compound; system; theory; remark; result
bilayer of a-Al2O3 on top of a-InGaZnO4; "Al atom (bonded to 3 O at 1.68 to 1.74 Å and 1 S at 2.21 Å; bonded to the added S; 2.2 Å into the amorphous Al2O3 from the interface) at an O vacancy with added S (charge 0; 0.3 Å into the amorphous Al2O3 from the interface) in a stack"; r2SCAN ΔSCF on HSE06 geometries; "atoms' shifts narrowly missed their lab check; one small model of the interface; includes a wider rearrangement of the stack; the frozen core made Al's shifts 12% off in test molecules"; EB − ⟨EB⟩ for Al 2p (average taken inside the amorphous Al2O3 without the defect) -0.32 eV
rhombohedral perovskite AlLaO3; pair made of N substituting for O and a La vacancy, charge +2, atom: Al with 5 O at 1.77 to 1.89 Å, 2.1 Å from the defect; HSE06 ΔSCF on r2SCAN geometries; such values missed their lab check, which had only other elements; Al 2p core-electron binding energy shift (ΔCEBE) relative to the pristine lattice 0.35 eV